Calculated properties

- (H3O)F (space group Pnma, no. 62): r2SCAN+rVV10 principal component of the electric field gradient at the oxygen site -11.6 ×10²¹ V/m², EFG asymmetry parameter η at the O site 0.03, magnitude of the O quadrupole coupling constant 7.21 MHz, highest-frequency O NQR line 2.16 MHz, principal component of the electric field gradient at the fluorine site -6.32 ×10²¹ V/m², EFG asymmetry parameter η at the F site 0.03
- Ti2MoGe (space group P4/mmm): DFT (r2SCAN) imaginary part of the interband dielectric function at 3 eV 20, imaginary part of the interband dielectric function at 5 eV 11
- K2Sb2Te3S (space group P1, no. 1): r2SCAN+rVV10 calculated direct band gap 1.20 eV, calculated band gap with SOC 0.90 eV
- RbCuH2 (space group Fddd): DFT (r2SCAN) electron mass parallel to the a-axis 0.26 m₀, electron effective mass along [010] 0.52 m₀, electron effective mass along the c axis 0.78 m₀
- grossite (CaAl4O7): DFT (r2SCAN) bulk/shear modulus ratio 2.12, longitudinal wave velocity 8.34 km s⁻¹, transverse acoustic velocity 4.49 km s⁻¹, mean acoustic wave velocity 5.01 km s⁻¹, Debye temperature θD 646 K, theoretical minimum κL 1.8 W m-1 K-1
- FrYbCoSe3 (space group Cmcm, no. 63): r2SCAN+rVV10 occupied Se 4p band center relative to the Fermi level -2.25 eV
- Sc2Mg2AuCd3 (space group P-4m2): DFT (r2SCAN) spectral reflectance R(λ) at 450 nm 46 %, spectral reflectance R(λ) at 550 nm 38 %, spectral reflectance R(λ) at 633 nm 48 %, spectral reflectance R(λ) at 650 nm 51 %
- Cs3Sm2TbTe6 (space group C2/m, no. 12): r2SCAN+rVV10 shifted to the HSE06 gap (remark: 4f levels left out) calculated absorption onset energy minus bandgap 0.83 eV, photon energy hν at the 10 per micron onset of direct absorption 2.78 eV, α at 589 nm (direct transitions only) 0.00 per μm, ideal solar cell efficiency for a 0.5 μm thick absorber with direct absorption only 5.8 %